Simulation summary

At the PBEsol + Landauer transport level, the Σ19 (331)[1-10] symmetric tilt grain boundary in rock-salt HfN (remark: the same calculation in r2SCAN missed its lab check on pure metals' clean boundaries) shows an AR of 1.21 fΩ m², a ⟨R⟩, average electron reflection probability of 58.5 % and a Landauer conductance per unit cross-sectional area of 0.4839 ×10¹⁵ S/m². According to scalar-relativistic CCSD(T), an isolated neutral Li–Ca atom pair (lowest electronic state found, relative to the separated-atom limit) (remark: not checked against measurements) has an E_int at R = 0.07 Å of 7773.5 eV, an E_int at R = 0.1 Å of 4625.3 eV, an E_int at R = 0.125 Å of 3269.4 eV, an E_int at R = 0.15 Å of 2435.4 eV, an E_int at R = 0.2 Å of 1495.5 eV and an E_int at R = 0.25 Å of 986.5 eV.